Calculated properties

Crystal  Symmetry  Theory  Average ħω_LO [meV]
BiSbTeSe2  R3m  r2SCAN+rVV10 and r2SCAN  18
orthorhombic O4Se3Sm4  Amm2  DFT (r2SCAN)  33
tetragonal ordered MgTe0.8S0.2  I-4m2  r2SCAN+rVV10 and r2SCAN  39
trigonal BaO6PdTe  P312  DFT (r2SCAN)  42
trigonal CuLuS2  P3m1  DFT (r2SCAN)  33
LaRhTe  F-43m  r2SCAN+rVV10 and r2SCAN  16
rock-salt strontium oxide  -  DFT (r2SCAN)  58
AuScO3  Cmmm  DFT (r2SCAN)  54